First-principles data

hexagonal YCuAl(10-10) surface (space group P-62m, no. 189) | r2SCAN meta-GGA | WF: 3.09 eV